Crystal; Space group; Method; Result
GeSi; P-3m1; r2SCAN; "hole eff. mass (ab plane) 0.28 mₑ; hole mass parallel to the c-axis 0.53 mₑ"
squaric acid (C4H2O4); -; r²SCAN+rVV10; "hole effective mass at 22° from [10−1] 0.90 mₑ; hole effective mass at 22° from [101] 0.93 mₑ; b-axis hole effective mass 5.3 mₑ"
SnSbBS4; P2_1; r²SCAN+rVV10; "hole mass along the a-axis 0.77 mₑ; b-axis hole effective mass 2.5 mₑ; hole effective mass mh* normal to the (001) plane 7.8 mₑ"
Li2AuPS4; I-4; r2SCAN; "hole eff. mass (ab plane) 1.0 mₑ; hole mass parallel to the c-axis 2.4 mₑ"
K3TaPo3Se; R3m; r²SCAN+rVV10; "hole eff. mass (ab plane) 0.45 mₑ; hole mass parallel to the c-axis 1.5 mₑ"
Na3HF2; Immm; r2SCAN; "hole mass along the a-axis 1.2 mₑ; b-axis hole effective mass 43 mₑ"
Ra3CaU2O9; P-3m1; r²SCAN+U; hole mass parallel to the c-axis 40 mₑ
LaIn3S6; P2_1/m; r2SCAN; "hole mass parallel to the c-axis 0.75 mₑ; b-axis hole effective mass 1.7 mₑ; hole effective mass perpendicular to the bc plane 6.8 mₑ"